Computed values

DFT (r2SCAN) run on amorphous Ga-Zn oxide (Ga:Zn = 1:2), Ga atom (with a share of the trapped electrons; neighbours O at 1.90, 1.91 and 1.93 Å; nearest metal Zn at 2.60 Å; 5.35 Å from the defect) at interstitial H (charge -1; as a hydroxyl; nearest metals Zn at 2.5 Å, Zn at 2.6 Å, Ga at 2.7 Å, Zn at 2.7 Å and Ga at 2.7 Å) (remark: a learned potential made the glass; metals trap two of the electrons, and in HSE06 such forms are almost never as stable as charge +1; includes a lasting rearrangement of the glass) finished: gain of s electrons in the atom's sphere (relative to the same atom without the defect) = 0.10
DFT (r2SCAN) run on amorphous In-Ga-Zn oxide (In:Ga:Zn = 4:1:1), In atom (with a share of the trapped electrons; neighbours O at 2.09, 2.14, 2.15 and 2.20 Å; nearest metal In at 2.77 Å; 5.42 Å from the defect) at interstitial H (charge -1; as a hydroxyl; nearest metals Ga at 2.5 Å, Ga at 2.5 Å, In at 2.6 Å, In at 2.7 Å and In at 2.8 Å) (remark: a learned potential made the glass; the structure isn't a minimum in HSE06; metals trap two of the electrons, and in HSE06 such forms are almost never as stable as charge +1) finished: gain of s electrons in the atom's sphere (relative to the same atom without the defect) = 0.07
DFT (r2SCAN) run on amorphous phase of In-Ga-Zn-O with 3:2:1 cation stoichiometry, In atom (with a share of the trapped electrons; neighbours O at 2.21, 2.26, 2.34 and 2.54 Å; nearest metal Ga at 3.19 Å; 1.75 Å from the defect) at an O vacancy (charge 0; the missing O was bonded to 1 In, 1 Ga and 1 Zn; nearest metals In at 1.8 Å, Ga at 2.5 Å, Zn at 2.6 Å, Zn at 2.7 Å and In at 3.3 Å) (remark: a learned potential made the glass; it may ionize in a larger cell) finished: gain of s electrons in the atom's sphere (relative to the same atom without the defect) = 0.25
DFT (r2SCAN) run on In2O3 in the amorphous phase, In atom (with a share of the trapped electrons; neighbours O at 2.10, 2.20, 2.27 and 2.29 Å; nearest metal In at 2.83 Å; 3.26 Å from the defect) at interstitial H (charge -1; as a hydroxyl; nearest metals In at 2.6 Å, In at 2.7 Å, In at 2.9 Å, In at 3.2 Å and In at 3.2 Å) (remark: a learned potential made the glass; metals trap two of the electrons, and in HSE06 such forms are almost never as stable as charge +1; includes a lasting rearrangement of the glass) finished: gain of s electrons in the atom's sphere (relative to the same atom without the defect) = 0.12
DFT (r2SCAN) run on InGaZnO4 in the amorphous phase, In atom (with a share of the trapped electrons; neighbours O at 2.15, 2.19, 2.22 and 2.33 Å; nearest metal Ga at 2.68 Å; 4.92 Å from the defect) at an O vacancy holding one H (charge -1; as H on metal; the missing O was bonded to 1 In, 2 Ga and 1 Zn; nearest metals Zn at 1.9 Å, Ga at 1.9 Å, In at 2.5 Å, Ga at 2.9 Å and Ga at 3.1 Å) (remark: a learned potential made the glass; it may ionize in a larger cell; metals trap two of the electrons, and in HSE06 such forms are almost never as stable as charge +1; includes a lasting rearrangement of the glass) finished: gain of s electrons in the atom's sphere (relative to the same atom without the defect) = 0.13
DFT (r2SCAN) run on amorphous In-Ga mixed oxide with a molar In-to-Ga ratio of 1:2, In atom (with a share of the trapped electrons; neighbours O at 2.13, 2.24, 2.27 and 2.44 Å; nearest metal In at 2.94 Å; 1.9 Å from the defect) at an O vacancy holding one H (charge -1; as H on metal; the missing O was bonded to 2 In and 1 Ga; nearest metals In at 1.9 Å, In at 1.9 Å, Ga at 1.9 Å, In at 3.3 Å and Ga at 3.5 Å) (remark: a learned potential made the glass; metals trap two of the electrons, and in HSE06 such forms are almost never as stable as charge +1) finished: gain of s electrons in the atom's sphere (relative to the same atom without the defect) = 0.15
DFT (r2SCAN) run on amorphous In-Ga-Zn oxide (In:Ga:Zn = 3:1:1), In atom (with a share of the trapped electrons; neighbours O at 2.22, 2.25, 2.29 and 2.44 Å; nearest metal Ga at 2.60 Å; 2.46 Å from the defect) at an O vacancy holding one H (charge -1; as H on metal; the missing O was bonded to 4 In; nearest metals In at 2.2 Å, In at 2.3 Å, In at 2.5 Å, In at 2.6 Å and Ga at 3.5 Å) (remark: a learned potential made the glass; it may ionize in a larger cell; metals trap two of the electrons, and in HSE06 such forms are almost never as stable as charge +1) finished: gain of s electrons in the atom's sphere (relative to the same atom without the defect) = 0.20
DFT (r2SCAN) run on amorphous phase of In-Ga-Zn-O with 1:3:6 cation stoichiometry, Zn atom (with a share of the trapped electrons; neighbours O at 1.93, 2.04 and 2.06 Å; nearest metal Ga at 2.53 Å; 1.64 Å from the defect) at an O vacancy (charge 0; the missing O was bonded to 1 Ga and 3 Zn; nearest metals Ga at 1.6 Å, Zn at 1.6 Å, Zn at 2.1 Å, Zn at 2.4 Å and Ga at 3.4 Å) (remark: a learned potential made the glass) finished: gain of s electrons in the atom's sphere (relative to the same atom without the defect) = 0.06
DFT (r2SCAN) run on amorphous phase of In-Ga-Zn-O with 1:2:1 cation stoichiometry, Ga atom (with a share of the trapped electrons; neighbours O at 1.90, 1.92 and 1.93 Å; nearest metal Zn at 2.49 Å; 1.69 Å from the defect) at an O vacancy (charge 0; the missing O was bonded to 2 Ga and 1 Zn; nearest metals Zn at 1.6 Å, Ga at 1.7 Å, Ga at 2.3 Å, Ga at 2.8 Å and Zn at 3.7 Å) (remark: a learned potential made the glass) finished: gain of s electrons in the atom's sphere (relative to the same atom without the defect) = 0.13